We ran HSE06 on RhGa₃ (Cmcm) (crystal structure from r2SCAN, cell edges a, c, b in order of increasing length) and found that its mean Fermi velocity is 7.50 ×10⁵ m/s. We ran r²SCAN+rVV10 on Hf₀.₅Zr₀.₅O₂:La,Ta (6.25 and 6.25 cat%, respectively) in the monoclinic P21/c phase (εxx = εyy = 0% referred to the polar phase's (001) plane, this phase's own lowest-energy orientation, one SQS realization, Hf₁₄Zr₁₄La₂Ta₂O₆₄) and found that its mean Born effective charge of La is 4.34 e, its mean Born effective charge of Hf is 5.20 e, its mean Born effective charge of Zr is 5.29 e, its mean Born effective charge of Ta is 6.28 e and its mean Born effective charge of O is -2.63 e. When the gas-phase dissociative ionization e⁻ + Zn(OH)(dmap) → Zn(dmap) + OH⁺ + 2 e⁻ (dmap: 1-dimethylamino-2-propoxo) is calculated with r²SCAN-D4//ωB97X-D3(BJ) (remark: not checked against measurements), the thermochemical threshold energy at 0 K is 17.19 eV. When intact adsorbed trisilylamine on clean Mo(110) surface (at a coverage of 0.89/nm²) is calculated with r²SCAN on r²SCAN+rVV10 geometries (remark: partly dissociated, with a bond stretched by over 18%; at best metastable, as a reacted form is lower), the work function with the adsorbate is 4.50 eV. We ran r²SCAN+rVV10 on initially bare W(110), after adsorbing 1.2 Cl per nm² (0.85 nm² cell) and found that its mean Bader charge before the modification (surface W bonded to 1 Cl of the added atoms) is -0.07 e, its mean Bader charge after the modification (surface W bonded to 1 Cl of the added atoms) is 0.11 e, its mean length of the intact back bonds to W before the modification (surface W bonded to 1 Cl of the added atoms) is 2.718 Å and its mean length of the intact back bonds to W after the modification (surface W bonded to 1 Cl of the added atoms) is 2.741 Å. We ran DD-PBE0 on r²SCAN+rVV10 geometries on a rutile (101) TiO₂/HfO₂ SL (1/1 cation-layer stacking, stress-free Pc structure) (remark: not checked against measurements) and found that its calculated band gap is 4.08 eV. We ran r2SCAN on wurtzite GaN alloyed with Mg and Si at 16.7% and 16.7% of the cation sites, respectively (no applied stress, one SQS realization with cell contents Ga₃₂Mg₈Si₈N₄₈, uniformly poled (one domain)) (remark: not checked against measurements) and found that its elastic constant C11 is 341 GPa, its elastic constant C12 is 126 GPa, its elastic constant C13 is 95 GPa, its elastic constant C33 is 356 GPa and its elastic constant C44 is 95 GPa. When the gas-phase reaction [Al(SMe)3]2 → 2 Al(SMe)3 is calculated with ωB97M-V//PBE0-D3(BJ) (remark: not checked against measurements), the dissociation enthalpy at 298 K is 171.8 kJ/mol, the Gibbs energy of reaction at 298 K and 1 bar is 108 kJ/mol, the Gibbs energy of reaction at 500 K and 1 bar is 68 kJ/mol and the Gibbs energy of reaction at 700 K and 1 bar is 30 kJ/mol. When the Sn–vacancy pair in diamond cubic silicon (Fd-3m) (charge -1, spin 1/2, about C2h symmetry, nucleus: Si with 4 Si at 2.35 to 2.36 Å, 3.89 Å from the atom with the most spin, mean of 4 alike) is calculated with PBEsol on HSE06 geometries (remark: sensitive to the k-mesh), the net spin on the atom (in its Voronoi cell) is 0.016 electrons. When the gas-phase reaction AlMeCl2 → AlMeCl + Cl is calculated with CCSD(T)//PBE0-D3(BJ) (remark: not checked against measurements), the bond dissociation enthalpy at 298 K is 493.6 kJ/mol. When the sublimation 2 Al(tmeda)H3(s) → Al2C12H38N4(g) (crystallizing as chains in P21/c, with Z = 4 for the primitive cell) is calculated with rev-vdW-DF2 (remark: this method missed its lab check on differences between like compounds; this functional's sublimation energies depend on the pseudopotentials), the static sublimation energy (no vibrations) is 181.7 kJ/mol and the sublimation enthalpy at 298 K is 175.6 kJ/mol. We ran PBE0-D3(BJ)/SMD//B3LYP-D4 on the aqueous cleavage of the Sb-O bond of Sb(OH)2-OSb(OH)2 (a cluster model of the native oxide of a III-V compound of Sb) by acid hydrolysis with H3O⁺ (3 further explicit waters, etchant at 1 mol/L, an alternative to the lowest path found, associative path) (remark: this method missed its lab check; rough, as a constrained structure stands in for a saddle; probably too high, as the hydronium must stay beside the bond) and found that its Gibbs energy barrier at 25 °C (largest rise from the reactants or any minimum reached first) is 20.7 kJ/mol. We ran HSE06 on N on O's site in rutile GeO2 (P42/mnm) (remark: not checked against measurements) and found that its highest stable charge is 0.00 e and its lowest stable charge is -1 e. When vapor-phase B(SH)₃ splitting into neutral B(SH)₂ and SH fragments is calculated with B2GP-PLYP-D3(BJ)//ωB97X-D3(BJ) (remark: not checked against measurements), the bond dissociation energy at 0 K is 4.25 eV. When aqueous Si–O scission in a Si(OSiH₃)F₂-OSiH₃ cluster used to model SiO₂ (H2O as the attacking species, F⁻ as the assisting anion) (explicit solvation by 3 further H2O, 1 mol dm⁻³ etchant, by an associative mechanism) is calculated with PBE0-D3(BJ)/SMD//B3LYP-D4 (remark: this method missed its lab check; the change with temperature is unreliable), the log10 of the Eyring rate per bond in s⁻¹ (80 °C, 1 mol/L of etchant) is 4.0. When the DEA reaction of an isolated In(O₂CH) molecule yielding In⁻ and neutral O₂CH is calculated with CCSD(T)//ωB97X-D3(BJ) (remark: not checked against measurements; an atom's spin-orbit lowering may be too small), the thermochemical threshold energy at 0 K is 4.31 eV.